Simulation summary

Q: What does DFT-HSE06 give for LaTi2Ga2 (I4/mmm)?
A: The density of states within about 0.2 eV of the Fermi level is 0.528 states/eV per atom, the spin polarisation near the Fermi level is 4.21 % and the largest spin moment on one atom is 1.235 μB.

Task: estimate the DFT-r2SCAN result for CaNiC2 (Amm2).
Answer: density of states within about 0.2 eV of the Fermi level 0.110 states/eV per atom, shear modulus (Hill average) 79.74 GPa, Young's modulus (Hill average) 195.8 GPa, Poisson's ratio (Hill average) 0.228, longitudinal speed of sound in a polycrystal 7.449 km/s and transverse speed of sound in a polycrystal 4.424 km/s

Q: What does vdW-DF2 give for Ba2ZnSi (Amm2)?
A: The density of states within about 0.2 eV of the Fermi level is 0.744 states/eV per atom and the mean Fermi velocity is 1.746 10⁵ m/s.

Task: estimate the MS-B86bl result for B4N2PAs (P3m1) ([11-20], [0001] shear strain component = +2.25%).
Answer: density of states within about 0.2 eV of the Fermi level 0.050 states/eV per atom, energy relative to the unstrained cell 2.202 meV/atom and shear stress 3.317 GPa

Q: What does r2SCAN+SOC give for Nb2WSi6 (C222) (at the lattice parameters of V2WSi6)?
A: The density of states within about 0.2 eV of the Fermi level is 0.291 states/eV per atom.

Task: estimate the r2SCAN+SOC result for Ir2Cu (I4/mmm).
Answer: density of states within about 0.2 eV of the Fermi level 0.944 states/eV per atom and mean Fermi velocity 3.495 10⁵ m/s

Q: What does DFT (LDA) give for CaRuZn (Imma)?
A: The density of states within about 0.2 eV of the Fermi level is 0.564 states/eV per atom.

Task: estimate the HISS result for HfSi2 (P6222).
Answer: density of states within about 0.2 eV of the Fermi level 0.270 states/eV per atom

Task: estimate the HSE12s result for MoIr (P4/mmm).
Answer: density of states within about 0.2 eV of the Fermi level 0.362 states/eV per atom and mean Fermi velocity 9.643 10⁵ m/s

Task: estimate the DFT-PBEsol result for Fe7NiN2 (I4/mmm).
Answer: density of states within about 0.2 eV of the Fermi level 0.920 states/eV per atom, shear modulus (Hill average) 76.92 GPa, Young's modulus (Hill average) 201.7 GPa, elastic constant C11 274.7 GPa, elastic constant C12 145.7 GPa and elastic constant C13 105.0 GPa

Task: estimate the MS1 result for ScZrIn (P63/mmc).
Answer: density of states within about 0.2 eV of the Fermi level 1.391 states/eV per atom

Q: What does r2SCAN+SOC give for Ti2W (I4/mmm) (+3% biaxial strain in (001), no Poisson relaxation)?
A: The density of states within about 0.2 eV of the Fermi level is 1.654 states/eV per atom, the mean Fermi velocity is 2.403 10⁵ m/s, the energy relative to the unstrained cell is 30.74 meV/atom and the mean in-plane stress, positive in tension is 9.212 GPa.